Si₂GeC in P-4m2
functional: DFT (PBE)
remark: doubtful: it includes the strain energy of another functional's geometry
energy of mixing ΔE_mix (reference states: SiC and SiGe, both in space group F-43m): 422.3 meV/atom